DFT results

Formula, Symmetry, Case, Method, Remark, Result
single-layer MoS2 in which S has been replaced by Cl at a density of 8.6 per square nanometre, -, "recoil ejection of MoCl from the surface, 12.84 eV recoil along the outward surface normal applied to MoCl as a unit, bridging ligands included, 3 Mo-S, 2 Mo-Cl and 2 Cl-Mo surface bonds, Mo 1.97 Å beneath the topmost atom, 1.40 nm² supercell, T = 0 K, single MD trajectory, fragment taken as the kicked atoms with any ligands carried along, less any that detached", r²SCAN molecular dynamics, -, upward displacement of the departing fragment at t = 147.56 fs 3.56 angstrom; upward displacement of the departing fragment at t = 177.28 fs 4.01 angstrom; upward displacement of the departing fragment at t = 219.75 fs 4.51 angstrom; upward displacement of the departing fragment at t = 270.71 fs 5.04 angstrom; upward displacement of the departing fragment at t = 314.7 fs 5.52 angstrom; upward displacement of the departing fragment at t = 369.91 fs 6.03 angstrom
"atomic N adsorbed on AlN(0001), with OH on three in four of the top Al atoms and H2O on the rest", -, coverage 1.00 per nm², r²SCAN+rVV10, "the slab has an unscreened polarization field; the surface is metastable, as it has a lower form; at best metastable, as a reacted form is lower in r2SCAN+rVV10", "d_min(N_ads···H_surf), nonbonded 2.51 angstrom"
bare Cu(111), -, "band of the bend of CH bonded to two C and Ru (mixed with the C-C stretch of CH bonded to two C and Ru; the 4th highest in wavenumber of 6 such; 2 modes per cell) at the reacting site after the step RuCp2 → Ru(C5H5)* + C5H5*, 0.9 nm² cell", r²SCAN+rVV10, such values missed their lab check in r2SCAN+rVV10; the product may have lower forms, harmonic freq. (intensity-weighted avg.) 1004 cm-1; harmonic frequency ω of the deuterated analog (D for H) 772 cm-1
the reaction HCOOH* → HCO* + OH* on Ru(10-15) precovered with 1.8 (EtCp) per nm², -, 1.69 nm² cell, rev-vdW-DF2, -, length of the breaking C-O bond in the transition state 2.00 angstrom; magnitude of the TS imaginary frequency with the slab atoms held fixed 222 cm-1; total net Bader charge of the adsorbed species in the TS geometry -0.77 e; ZPE correction to the forward barrier -0.06 eV
VSi2, P6_222, "S hopping between interstitial positions, on the way S takes a site of Si and pushes that atom out, at the highest saddle for diffusion within the (001) plane, S next to 2 V and 6 Si", r²SCAN, -, shortest S-V interatomic distance 2.10 angstrom; shortest S-Si interatomic distance 2.13 angstrom; distance from S to the nearest ideal V lattice site 1.66 angstrom; jump length λ of the sulfur atom 0.63 angstrom
unfunctionalized ZrN(100), -, "ordered monolayer of the thiol C4H10S (R-SH → RS* + ½ H2, R = butyl), molecules packed at 3.18 per nm², 1 to a cell", optB88-vdW on rev-vdW-DF2 geometries, not checked against measurements; noisy by about 0.05 eV, bare-surface work function Φ0 2.70 eV
intermediate in the aqueous cleavage of the Si-H bond of SiF3-H by acid hydrolysis with H3O⁺, -, "3 further explicit waters, etchant at 1 mol/L, associative path; at this point: adduct", B3LYP-D4/C-PCM, -, Si–H(leaving group) distance 1.474 angstrom
pristine hexagonal La2O3(0001), -, "surface O atom (bonded to 4 La; 1.0 Å below the adsorbate-free surface's top heavy atom) beside reacted acetylacetone (enol) (split into C5H7O2 (on La) and H (on O)), surface concentration Γ = 0.83 nm⁻²", HSE06 ΔSCF on r²SCAN+rVV10 geometries, "its lab check passed, but had no case like this; other products may be lower; a little less sure, as it converged slowly", "O 1s binding energy (referenced to the vacuum level of the adsorbate-free surface, calibrated to one measured line) 532.97 eV"